First-principles data

Co2Al5 [P63/mmc] (+2.4% biaxial strain in the (0001) plane) was studied in DFT (PBEsol) (remark: doubtful), where its strain-induced change in total energy equals 13.67 meV per atom.
Within PET-MAD-S 1.6 (machine-learned potential), InK2Tl [F-43m, #216] (uniaxially strained by -2.4% along [110]) is found to have a strain-induced change in total energy of 1.267 meV per atom and an axial stress under uniaxial loading (tensile positive) of -0.538 GPa.
Within rigid-ion Morse (force field), pyrophanite (MnTiO3) [R-3] (-4.5% biaxial strain in the (0001) plane) is found to have a strain-induced change in total energy of 55.84 meV per atom and a ⟨σ_∥⟩ (tension positive) of -18.75 GPa.
Within PET-OMat-S (machine-learned potential), FePtNi3 [I4mm] (+1% biaxial strain in the (001) plane) is found to have a strain-induced change in total energy of 1.510 meV per atom and a ⟨σ_∥⟩ (tension positive) of 1.951 GPa.
Within DFT (PBEsol), silicon(IV) oxide [Pna21, #33] (+3.6% [010] uniaxial strain, lateral dimensions fixed) is found to have a strain-induced change in total energy of 2.226 meV per atom and an axial stress under uniaxial loading (tensile positive) of 1.662 GPa.
rhombohedral tungsten(IV) sulfide ((10-10) in-plane biaxial strain of +2%) was studied in optB88-vdW, where its strain-induced change in total energy equals 6.425 meV per atom and its ⟨σ_∥⟩ (tension positive) equals 2.674 GPa.
AlGaO4Zn [R3m, #160] (shear strain of +3.38% between the [11-20] and [1-100] directions) was studied in DFT (LDA), where its strain-induced change in total energy equals 1.695 meV per atom and its shear stress τ equals 1.577 GPa.
BaSrRu2O6 [Amm2] (-1.5% biaxial strain in the (100) plane) was studied in MACE-MPA-0 (machine-learned potential), where its strain-induced change in total energy equals 4.429 meV per atom and its ⟨σ_∥⟩ (tension positive) equals -3.600 GPa.
BaSrW2O8 [I-4] (+0.75% biaxial strain in the (001) plane) was studied in DFT (PBEsol), where its strain-induced change in total energy equals 0.435 meV per atom and its ⟨σ_∥⟩ (tension positive) equals 0.917 GPa.
Within DFT (PBEsol), Al3AsP2 [P3m1, #156] ((0001) in-plane biaxial strain of -2.4%) is found to have a strain-induced change in total energy of 14.22 meV per atom and a ⟨σ_∥⟩ (tension positive) of -4.538 GPa.
Within PET-OMat-S (machine-learned potential), tungsten mononitride [P63mc, #186] (+2% [0001] uniaxial strain, lateral dimensions fixed) is found to have a strain-induced change in total energy of 8.851 meV per atom and an axial stress under uniaxial loading (tensile positive) of 13.39 GPa.
Within CHGNet 0.3.0 (machine-learned potential), Zn2SnSiO6 [R3] (+1.12% shear strain between [0001] and [1-100]) is found to have a strain-induced change in total energy of 0.252 meV per atom and a shear stress τ of 0.684 GPa.
infinite-layer CaCoO2 [P4/mmm, #123] (uniaxially strained by -1.6% along [100]) was studied in BLYP+U (remark: doubtful: it includes the strain energy of another functional's geometry), where its strain-induced change in total energy equals 7.594 meV per atom.
HINaRb [P4mm, #99] (uniaxially strained by -1% along [001]) was studied in DFT (PBE), where its strain-induced change in total energy equals 0.291 meV per atom and its axial stress under uniaxial loading (tensile positive) equals -0.244 GPa.
ordered Ga1.5Al0.5O3 [Cm, #8] ((100) in-plane biaxial strain of +0.5%) was studied in GFN1-xTB (tight binding), where its strain-induced change in total energy equals 0.280 meV per atom and its ⟨σ_∥⟩ (tension positive) equals 0.806 GPa.
Within DFT (PBE), ordered AlP0.5As0.25Sb0.25 [Pmm2, #25] (+3% [001] uniaxial strain, lateral dimensions fixed) is found to have a strain-induced change in total energy of 6.824 meV per atom and an axial stress under uniaxial loading (tensile positive) of 3.054 GPa.